Calculated properties

r2SCAN meta-GGA predicts that RbLi2BiBr3Cl3 (space group P1) (-0.5% biaxial strain in the (100) plane) has a volume of 32.1 Å³/atom.
optB88-vdW gives AlCuPdRh (space group F-43m) a lowest optical phonon at the zone centre (negative if imaginary) of 164.7 cm⁻¹.
DFT (PBEsol) gives Zr2BiNaO6 (space group R3) a theoretical smallest direct gap of 3.253 eV.
MACE-MPA-0 (machine-learned potential) gives Sr3Ti2GeO9 (space group P-3m1) a shear modulus (Hill average) of 109.4 GPa, a Young's modulus (Hill average) of 269.8 GPa, an elastic constant C11 of 321.0 GPa, an elastic constant C12 of 97.50 GPa, an elastic constant C13 of 89.36 GPa and an elastic constant C33 of 322.5 GPa.
r2SCAN meta-GGA gives Al2O3 (space group R3m) (+2.4% biaxial strain in the (10-10) plane) an energy relative to the unstrained cell of 11.32 meV/atom and a mean in-plane stress, positive in tension of 8.481 GPa.
r2SCAN meta-GGA predicts that HfNbNi (space group P4/nmm) has a lattice constant a of 3.338 Å, a lattice constant c of 8.989 Å, a density of 10.95 g/cm³, a mean distance to the nearest neighbour of 2.660 Å and a mean distance from Ni to its 14 nearest neighbours of 2.908 Å.
MACE-MPA-0 (machine-learned potential) predicts that ZrHfNaN3 (space group C2/m) has a transverse speed of sound in a polycrystal of 3.167 km/s and an elastic Debye temperature of 445.7 K.
DFT (PBEsol) gives CuGeSbTe (space group R3m) (strained +2.4% in shear between [0001] and [11-20]) a theoretical band gap of 0.00 eV.